Calculated properties

monoclinic In5GaAs6 (space group Pm) by GGA-PBE -> lattice constant a 7.497 Å, lattice constant b 4.322 Å, lattice constant c 10.60 Å, density 5.287 g/cm³, mean distance to the nearest neighbour 2.615 Å, β of the conventional cell 90.04 °